First-principles data

NaIn₂I₂Cl in C2/c | r2SCAN meta-GGA | mean distance from I to its 6 nearest neighbours 3.394 Å | mean distance from Cl to its 6 nearest neighbours 3.148 Å
Cs₆Au₂IBr₃ in C2 | HSE06 hybrid DFT | mean distance from I to its 6 nearest neighbours 3.830 Å | mean distance from Br to its 6 nearest neighbours 3.702 Å